Calculated properties

Al3CoLa3Sn2 (P-62m, #189) was studied in DFT (r2SCAN), where its enthalpy of formation equals -0.59 eV per atom. CaAu2Al (Pnma) was studied in r2SCAN-L, where its average DOS within approximately ±0.4 eV of the Fermi level equals 0.347 states/eV per atom. Within r2SCAN+D3(BJ), the (100) AlZn7 surface (I4/mmm, #139) (t_film = 3.9 Å) is found to have a vacuum work function of 4.28 eV. RuAl2 (Fddd) was studied in PBEsol+DMFT, where its long-time d-shell moment in the paramagnet (maximum over sites) equals 0.000 μB and its max. instantaneous d moment equals 1.405 μB. Within HISS, LaPd4Sn2 (P42/mnm, #136) is found to have an average DOS within approximately ±0.4 eV of the Fermi level of 0.444 states/eV per atom. the (110) BCoCr surface (Fmmm, #69) (t_film = 3.5 Å) was studied in DFT (PBEsol) (remark: doubtful), where its vacuum work function equals 4.58 eV. Within MACE-MPA-0 (machine-learned potential), the (11-20) N3Y4 surface (R-3m, #166) (t_film = 6.9 Å) is found to have a surface energy σ of 1.40 J m⁻². The (11-20) surface of BeZn2SeTe2 (P3m1) (6.1 Å film) was studied in DFT-LDA (remark: doubtful: it includes the strain energy of another functional's geometry), where its surface energy σ equals 0.58 J m⁻².